Simulation summary

Task: estimate the r2SCAN+rVV10 result for Ra2AmS6 (P42/nmc).
Answer: energy of formation -1.6 eV/atom

Task: estimate the r2SCAN result for ordered Sr0.5Ca0.5Pt5 (Pmmm, orthorhombic).
Answer: energy of formation -0.6 eV/atom

Task: estimate the r2SCAN + SOC result for TlCl4 (C2/m, monoclinic).
Answer: valence spin splitting 0.00 meV, valence spin splitting coefficient α 0.00 eV Å, conduction spin splitting 0.00 meV and conduction spin splitting coefficient α 0.00 eV Å

Task: estimate the HSE06 result for Np2CoCsS4 (Cmcm, orthorhombic).
Answer: theoretical least direct gap 0.42 eV

Task: estimate the r2SCAN result for Y2Ga3Al3 (Pmmm).
Answer: volume 19 Å³/atom

Task: estimate the r2SCAN+rVV10 result for RuC4O4F6 (P-1, triclinic).
Answer: distance to the next valence band of its spin 1.43 eV and distance to the valence top of the other spin 0.44 eV

Task: estimate the r2SCAN + SOC result for KBCl4 (P2_1/m, monoclinic).
Answer: valence spin splitting 0.00 meV, valence spin splitting coefficient α 0.00 eV Å, conduction spin splitting 0.00 meV and conduction spin splitting coefficient α 0.00 eV Å

Task: estimate the r2SCAN result for Ca2NiIr3Sn4 (P-4m2).
Answer: mean Bader charge (Ca) 1.46 e, mean Bader charge (Ni) -0.26 e, mean Bader charge (Ir) -1.45 e and mean Bader charge (Sn) 0.42 e

Q: What does r2SCAN give for garnet-type Sc2Li3Na3F12?
A: The electron density of states mass is 13 m_e, the effective density of conduction states at 300 K is 1.2e+21 per cm³, the distance to the next conduction band is 0.00 eV, the hole mass is 11 m_e, the hole density of states mass is 10 m_e and the effective density of valence states at 300 K is 8.4e+20 per cm³.

Task: estimate the r2SCAN shifted to the HSE06 gap result for ZrMnSr2S5 (Cmc2_1, orthorhombic).
Answer: theoretical onset above band gap 0.34 eV, onset of direct absorption at 10 per μm 2.83 eV, direct absorption at 589 nm 1.2 per μm and efficiency of an ideal solar cell 0.5 μm thick by direct absorption 17.6 %

Task: estimate the r2SCAN+U result for Mo2CuBa2F14 (C2/c, monoclinic).
Answer: electrons per atom (filled shells, Ba 5p) 6.0, band centre from the valence band top (filled shells, Ba 5p) -10.80 eV, electrons per atom (filled shells, Cu 3d) 9.1, band centre from the valence band top (filled shells, Cu 3d) -1.61 eV, electrons per atom (filled shells, Mo 4d) 3.4 and band centre from the valence band top (filled shells, Mo 4d) -3.84 eV

Q: What does r2SCAN give for TlIrEuH6 (F-43m, cubic)?
A: The site moments (Eu) is 6.83 μB.

Q: What does r2SCAN give for Al2GaPd4Mg (R-3m, rhombohedral)?
A: The permittivity at 633 nm (ε1) is -8.3 and the permittivity at 633 nm (ε2) is 2.5.

Task: estimate the r2SCAN+rVV10 result for SrNaAs (Pnma, orthorhombic).
Answer: distance to the next valence band 0.00 eV

Q: What does r2SCAN give for Pd2PtZn5 (I4/mmm) (remark: metallic, and in good metals electrons carry most of the heat)?
A: The bulk over shear modulus is 3.13, the longitudinal sound speed is 4.46 km/s, the transverse sound speed is 2.11 km/s, the mean sound speed is 2.37 km/s, the Debye temperature is 293 K and the minimum lattice thermal conductivity is 0.83 W/(m K).

Task: estimate the r2SCAN result for Zn2ZrSc (P4/mmm, tetragonal).
Answer: absorption of a small sphere in water (400 to 700 nm) 14 μm²/μm³ and absorption of a small sphere in water (700 to 1350 nm) 4.6 μm²/μm³

Q: What does r2SCAN+U give for Cr2O5 (P2_12_12_1, orthorhombic)?
A: The volume is 14 Å³/atom.

Q: What does r2SCAN give for Cu2Au8In (C2/m)?
A: The states at the Fermi level per eV per atom of its element (Cu 3d) is 0.11, the states at the Fermi level per eV per atom of its element (Au 5d) is 0.079, the states at the Fermi level per eV per atom of its element (In 5s) is 0.17 and the states at the Fermi level per eV per atom of its element (In 5p) is 0.38.

Task: estimate the r2SCAN result for ordered Mg0.5Zn0.5S (P3m1, trigonal).
Answer: quadrupole coupling size (Zn) 1.52 MHz and highest NQR line (Zn) 0.456 MHz

Task: estimate the r2SCAN+rVV10 result for PaLa2K2S6 (C2/m, monoclinic).
Answer: energy above hull 57 meV/atom, cohesive energy 5.34 eV/atom, density 3.86 g/cm³ and formation energy with spin-orbit coupling -2.097 eV/atom

Q: What does r2SCAN give for BaMg4AgIn2 (R-3m)?
A: The width of hyperbolic range is 0.00 eV and the mean interband ε2 from 800 to 2500 nm is 36.

Q: What does r2SCAN give for In5Rh2La (Immm, orthorhombic)?
A: The mean Bader basin volume (La) is 25.3 Å³, the mean Bader basin volume (Rh) is 22.8 Å³ and the mean Bader basin volume (In) is 22.0 Å³.

Q: What does r2SCAN give for Co2Y5Te (I4/mcm, tetragonal)?
A: The mean Bader basin volume (Y) is 19.6 Å³, the mean Bader basin volume (Co) is 29.8 Å³ and the mean Bader basin volume (Te) is 40.2 Å³.

Q: What does r2SCAN give for RhNi5Mg6 (Cmmm, orthorhombic)?
A: The electrons per atom (filled shells, Ni 3d) is 9.1, the band centre from the Fermi level (filled shells, Ni 3d) is -1.63 eV, the electrons per atom (filled shells, Rh 4d) is 9.0 and the band centre from the Fermi level (filled shells, Rh 4d) is -2.32 eV.

Task: estimate the r2SCAN+U+rVV10 result for PbCdMn2Br8 (P2/m).
Answer: nearest neighbours (Mn–Br) 2.70 Å, nearest neighbours (Cd–Br) 2.75 Å and nearest neighbours (Pb–Br) 2.96 Å

Task: estimate the HSE06 result for AuCoO2 (R-3m, rhombohedral).
Answer: theoretical band gap 1.4 eV

Q: What does r2SCAN+U shifted to the HSE06 gap give for Li2VF5·H2O (P-1, triclinic)?
A: The onset of direct absorption at 1 per μm is 3.81 eV, the theoretical onset above band gap is 0.12 eV, the onset of direct absorption at 10 per μm is 7.38 eV, the direct absorption at 589 nm is 0.00 per μm and the efficiency of an ideal solar cell 0.5 μm thick by direct absorption is 0.2 %.

In experiments on Ru2Gd (MgZn2 type, P63/mmc), the saturation moment per atom is 2.1 μB (0 K).
Task: estimate the r2SCAN result for C15 Laves phase Ru2Gd.
Answer: net moment 1.8 μB/atom

Task: estimate the r2SCAN+U result for Na5CrP2O8F2 (P-3, trigonal).
Answer: nearest neighbours (P–O) 1.52 Å, nearest neighbours (Cr–F) 1.94 Å, nearest neighbours (Na–O) 2.28 Å and nearest neighbours (Na–F) 2.32 Å

Task: estimate the r2SCAN + SOC result for Zn3SbI3 (Pm).
Answer: valence spin splitting 10 meV, valence spin splitting coefficient α 0.50 eV Å, conduction spin splitting 5 meV and conduction spin splitting coefficient α 0.26 eV Å

Q: What does r2SCAN + SOC give for Sc2Ag3YSe6 (C2/m, monoclinic)?
A: The valence spin splitting is 0.00 meV, the valence spin splitting coefficient α is 0.00 eV Å, the conduction spin splitting is 0.00 meV and the conduction spin splitting coefficient α is 0.00 eV Å.

Q: What does r2SCAN+U+rVV10 give for RbTlNiCl6 (P312)?
A: The sizes of spin moments (with spin-orbit coupling, Ni) is 1.69 μB and the net spin moment (with spin-orbit coupling) is 2.00 μB per formula unit.